Simulation summary

V5Cr4Co [P4/mmm]
functional: r2SCAN meta-GGA
interband ε2 (3 eV): 32
interband ε2 (5 eV): 9.1